- ZrTaS2Te2 (space group P3m1), -3.6% uniaxial strain along [1-100], other dimensions held: WC DOS near E_F (about ±0.2 eV) 0.576 states/eV per atom
- BaIrIn2 (space group Cmcm, No. 63), at 3 GPa: WC DOS near E_F (about ±0.2 eV) 0.468 states/eV per atom
- VNi4Si5 (space group P3m1): r2SCAN DOS near E_F (about ±0.2 eV) 0.421 states/eV per atom
- La2Pd4GaAl3 (space group P-4m2), -1.2% uniaxial strain along [001]: r2SCAN DOS near E_F (about ±0.2 eV) 0.601 states/eV per atom, E(ε) − E(0) 0.261 meV per atom, tension-positive uniaxial stress -0.569 GPa
- CuPb4S2Te3 (space group I4mm, No. 107): r2SCAN DOS near E_F (about ±0.2 eV) 0.369 states/eV per atom
- V2CrTi (space group P4/mmm, No. 123): MS-B86bl DOS near E_F (about ±0.2 eV) 1.662 states/eV per atom, mean carrier speed at the Fermi energy 3.414 10⁵ m/s
- Sb3Te4 (space group R-3m), on the lattice of Sb3Se4: r2SCAN+D3(BJ) DOS near E_F (about ±0.2 eV) 0.459 states/eV per atom
- Fe2Co7 (space group P-62m, No. 189): optPBE-vdW DOS near E_F (about ±0.2 eV) 1.023 states/eV per atom, spin polarization near E_F -44.93 %, largest single-site spin moment (m_max) 2.409 Bohr magnetons
- YZnAl (space group P63/mmc), -3.6% biaxial strain in the (0001) plane, other dimensions held: r2SCAN (remark: doubtful: the average over energy may be far from the value at the Fermi level itself, and can even change the other way) DOS near E_F (about ±0.2 eV) 0.498 states/eV per atom
- Cr2C (space group I4/mcm, No. 140): rev-vdW-DF2 DOS near E_F (about ±0.2 eV) 0.874 states/eV per atom
- PtPdNiGa (space group Pmmm): r2SCAN DOS near E_F (about ±0.2 eV) 0.593 states/eV per atom, mean carrier speed at the Fermi energy 3.248 10⁵ m/s, spin polarization near E_F -59.39 %, largest single-site spin moment (m_max) 0.671 Bohr magnetons
- TaCrAl6 (space group P4/mmm, No. 123): HSE06 DOS near E_F (about ±0.2 eV) 0.173 states/eV per atom, spin polarization near E_F -14.93 %, largest single-site spin moment (m_max) 2.989 Bohr magnetons
- fluorite-type PtSn2 (space group Fm-3m): HISS+SOC DOS near E_F (about ±0.2 eV) 0.269 states/eV per atom, mean carrier speed at the Fermi energy 9.526 10⁵ m/s
- RuCoCuAl (space group P4mm, No. 99), +6.75% shear strain between [001] and [110]: LDA (VWN) DOS near E_F (about ±0.2 eV) 1.317 states/eV per atom, mean carrier speed at the Fermi energy 2.374 10⁵ m/s, spin polarization near E_F -30.87 %, largest single-site spin moment (m_max) 0.865 Bohr magnetons
- FePdS2 (space group P-6m2, No. 187), -3% uniaxial strain along [0001]: PBEsol (remark: doubtful) DOS near E_F (about ±0.2 eV) 0.818 states/eV per atom, mean carrier speed at the Fermi energy 2.957 10⁵ m/s, largest single-site spin moment (m_max) 0.003 Bohr magnetons, E(ε) − E(0) 14.95 meV per atom, tension-positive uniaxial stress -11.34 GPa, spin polarization near E_F -24.81 %
- BaCaMg4Bi4 (space group Cmmm, No. 65): LDA DOS near E_F (about ±0.2 eV) 0.041 states/eV per atom
- Ta5W4Ni (space group P4/mmm, No. 123): PBEsol DOS near E_F (about ±0.2 eV) 0.833 states/eV per atom, polycrystalline shear modulus in the Voigt-Reuss-Hill approximation 76.22 GPa, E_VRH 207.7 GPa, C11 369.7 GPa, C12 211.3 GPa, C13 182.4 GPa
- Pd7Pb (space group Fm-3m), at 2 GPa: r2SCAN DOS near E_F (about ±0.2 eV) 1.165 states/eV per atom
- RhCo2 (space group Fd-3m, No. 227): BEEF-vdW DOS near E_F (about ±0.2 eV) 1.181 states/eV per atom, spin polarization near E_F -80.33 %, polycrystalline shear modulus in the Voigt-Reuss-Hill approximation 86.41 GPa, E_VRH 226.7 GPa, C11 303.4 GPa, C12 149.1 GPa
- NbS2 (space group R-3m, No. 166): HSE12s DOS near E_F (about ±0.2 eV) 0.545 states/eV per atom, mean carrier speed at the Fermi energy 4.946 10⁵ m/s
- CePt4In (space group F-43m, No. 216), +2% biaxial strain in the (001) plane, other dimensions held: PBEsol (remark: doubtful: the average over energy may be far from the value at the Fermi level itself, and can even change the other way) DOS near E_F (about ±0.2 eV) 0.886 states/eV per atom
- SrAu3Ga (space group P4/nmm, No. 129): HSE06 DOS near E_F (about ±0.2 eV) 0.248 states/eV per atom
- Ti5Cd3 (space group Cmmm, No. 65): r2SCAN (remark: doubtful: the average over energy may be far from the value at the Fermi level itself, and can even change the other way) DOS near E_F (about ±0.2 eV) 1.046 states/eV per atom
- SbSe2 (space group R-3m, No. 166): OFR2 DOS near E_F (about ±0.2 eV) 0.647 states/eV per atom